| compound | symmetry | case | theory | remark | result |
|---|---|---|---|---|---|
| sinoite (disilicon dinitride oxide) | - | vanadium at the Si position, total magnetic moment 1 μB for q = 0 and 2 μB for q = -1 | DD-r²SCAN | - | trap level Et − Ev (0/−) 3.75 eV; trap depth Ec − Et (0/−) 4.30 eV |
| ordered AlSb0.125As0.875 | F-43m | Ru in an interstitial position, alloy with ordered site occupancies | DFT-HSE06 | a lower state may be missing; less sure for a partly filled d or f shell; this method missed its lab check | trap level Et − Ev (2+/+) 0.31 eV; trap depth Ec − Et (2+/+) 1.35 eV; trap level Et − Ev (+/0) 0.81 eV; trap depth Ec − Et (+/0) 0.85 eV |
| baddeleyite-type hafnium oxide | - | Ti at the Hf position neighboring N in an interstitial position, total magnetic moment 1 μB for q = +2 and 0 μB for q = +1 | DFT-HSE06 | - | trap level Et − Ev (2+/+) 1.91 eV; trap depth Ec − Et (2+/+) 3.81 eV |
| α-quartz silica | - | Hf at the Si position neighboring Mg at the Si position, ground-state configuration in each charge state | DD-r²SCAN | the pair may not be bound; not checked against measurements | trap level Et − Ev (−/2−) 5.54 eV |
| rhombohedral barium titanate | R3m | As at the O position | DD-RSH-CAM | an unsure finite-size correction; this method missed its lab check | trap level Et − Ev (7+/5+) 2.16 eV; trap depth Ec − Et (7+/5+) 3.03 eV |
| 4H-silicon carbide | - | Cl at the C position neighboring Ti at the Si position, ground-state configuration in each charge state | DFT-HSE06 | not checked against measurements | trap level Et − Ev (3+/2+) 1.64 eV; dε(+3/+2)/dP, referenced to the VBM 6 meV/GPa; d(EC − ET)/dp, +3/+2 level -4 meV/GPa |
| ordered Hf0.5Zr0.5O2 | Pc | La at the Zr position, total magnetic moment 1 μB for q = 0 and 0 μB for q = -1 | DFT-r2SCAN | the same atoms are lower as another defect; this method missed its lab check | trap level Et − Ev (0/−) 0.15 eV; trap depth Ec − Et (0/−) 4.32 eV |
| interstitial O in amorphous In-Ga oxide (In:Ga = 1:2) | - | at a site where it rests at charge 0 as a peroxide ion, with O bonded to Ga at 1.95 Å, In at 2.18 Å, and O bonded to In at 2.14 Å, In at 2.15 Å | DFT-HSE06 | a learned potential made the glass; not checked against measurements, and a related check on crystals missed; a single hole may be bound too weakly; one site in one model; includes a lasting rearrangement of the glass | trap level Et − Ev (−/2−) 1.25 eV |
| anatase TiO2 | I41/amd | Mg on Ti's site, net spin 1 μB at charge +1 and 0 μB at charge 0 | DFT-r2SCAN | the same atoms are lower as another defect; the host itself traps this carrier about as well; this method missed its lab check | trap level Et − Ev (+/0) 0.11 eV; trap depth Ec − Et (+/0) 2.41 eV |
| A-type lanthanum oxide | - | Ni at the La position, total magnetization (μB): 2 for q = -1, 1 for q = -2, metastable minimum for q = -2 | DD-r²SCAN | it has rearranged away from the named sites | trap level Et − Ev (−/2−) 4.44 eV; trap depth Ec − Et (−/2−) 1.60 eV |
| interstitial H inside the layer in free-standing monolayer 2H-MoTe2 | - | - | rev-vdW-DF2 | its spin or shape changed in this method; such values missed their lab check | trap level Et − Ev (0/−) 1.26 eV; trap depth Ec − Et (0/−) -0.15 eV; (0/-1) transition level referenced to vacuum -3.82 eV |
| orthorhombic strontium bismuth tantalate | Cmc21 | Ba at the Bi position | DD-RSH-CAM | this method missed its lab check | trap level Et − Ev (3+/2+) 1.29 eV; trap depth Ec − Et (3+/2+) 3.14 eV; trap level Et − Ev (2+/−) 1.59 eV; trap depth Ec − Et (2+/−) 2.84 eV |
| normal spinel magnesium aluminate | - | W in an interstitial position | r²SCAN with HSE06 band edges | a lower state may be missing; the guest may have taken a host atom's site; spin-orbit coupling matters here, and is left out; less sure for a partly filled d or f shell; an unsure finite-size correction; the host's gap may be too narrow | trap level Et − Ev (6+/5+) 0.92 eV; trap depth Ec − Et (6+/5+) 6.26 eV; trap level Et − Ev (5+/4+) 1.90 eV; trap depth Ec − Et (5+/4+) 5.28 eV |
| β-Si3N4 | P63/m | C on N's site next to Mg on Si's site, in its lowest form at each charge | DFT-r2SCAN | not checked against measurements | trap level Et − Ev (0/−) 1.06 eV; dε(0/-1)/dP, referenced to the VBM 2 meV/GPa; d(EC − ET)/dp, 0/-1 level 13 meV/GPa |
| adsorbed Ni atom on an isolated WSe2 monolayer (2H polytype) with both in-plane lattice constants expanded by 4% | - | - | DFT-HSE06 | the same atoms are lower as another defect; such values missed their lab check | trap level Et − Ev (+/0) 0.68 eV; trap depth Ec − Et (+/0) 0.81 eV; (+1/0) transition level referenced to vacuum -4.91 eV |
| C | Fd-3m | Mo on C's site, in its lowest form at each charge | DFT-r2SCAN | - | trap level Et − Ev (+/0) 0.28 eV; dε(+1/0)/dP, referenced to the VBM 1 meV/GPa; d(EC − ET)/dp, +1/0 level 4 meV/GPa |
| ordered Mg0.75Cd0.25Te | P-43m | Si at the Mg position, alloy with ordered site occupancies | DD-RSH-CAM | spin-orbit coupling matters here, and is left out; a charge may not be stable | trap level Et − Ev (−/2−) 3.21 eV; trap depth Ec − Et (−/2−) 0.14 eV |
| h-boron nitride | P63/mmc | Mg at the B position, total magnetic moment 1 μB for q = 0 and 0 μB for q = -1 | DFT-r2SCAN | it has rearranged away from the named sites; this method missed its lab check | trap level Et − Ev (0/−) 1.53 eV; trap depth Ec − Et (0/−) 3.26 eV |
| cubic indium oxide | - | Ru at the In position, at the In site with 6 O neighbors (average distance 2.18 Å), spin moment 2 μB in the +1 charge state and 1 μB in the 0 charge state | DD-r²SCAN | - | trap level Et − Ev (+/0) 2.94 eV; trap depth Ec − Et (+/0) 0.58 eV |
| diamond cubic silicon | - | substitutional N neighboring Ni in an interstitial position, total magnetic moment 1 μB for q = 0 and 0 μB for q = -1 | DD-r²SCAN | - | trap level Et − Ev (0/−) 0.49 eV; trap depth Ec − Et (0/−) 0.66 eV |
| wurtzite cadmium sulfide | - | Rh at the Cd position | DFT-HSE06 | less sure for a partly filled d or f shell; a charge may not be stable | trap level Et − Ev (2+/+) 0.04 eV; trap depth Ec − Et (2+/+) 2.19 eV |
| As2Se3 | C2/m | interstitial Co | DD-RSH-CAM | a lower state may be missing; less sure for a partly filled d or f shell; this method missed its lab check | trap level Et − Ev (2+/0) 0.64 eV; trap depth Ec − Et (2+/0) 0.30 eV |
| ordered In0.25Al0.75As | P-43m | Zn at the Al position, alloy with ordered site occupancies | DD-RSH-CAM | may be too deep; this method missed its lab check | trap level Et − Ev (0/−) 0.36 eV; trap depth Ec − Et (0/−) 1.90 eV |
| w-aluminum nitride | - | Hf at the Al position neighboring Y at the Al position, ground-state configuration in each charge state | DD-r²SCAN | its two charges lie on unlike sites or axes; not checked against measurements | trap level Et − Ev (+/0) 5.05 eV; dε(+1/0)/dP, referenced to the VBM 13 meV/GPa; d(EC − ET)/dp, +1/0 level 31 meV/GPa |